First-principles data

InVP2Cl2 [P-6m2] by SCAN → mean density of states in a window of roughly ±0.2 eV centred on EF 0.706 states/eV per atom
Pt₂Ni₂SiGe₃ [Pm, no. 6] by DFT (PBE) → mean density of states in a window of roughly ±0.2 eV centred on EF 0.320 states/eV per atom
LaYCu2Sb4 [P4mm] by DFT (PBEsol) → mean density of states in a window of roughly ±0.2 eV centred on EF 0.309 states/eV per atom
MnNiSb2S6 [C2] by r2SCAN+rVV10 → mean density of states in a window of roughly ±0.2 eV centred on EF 0.296 states/eV per atom, spin polarization around the Fermi energy 31.93 %, highest spin magnetic moment among all atomic sites 3.001 μB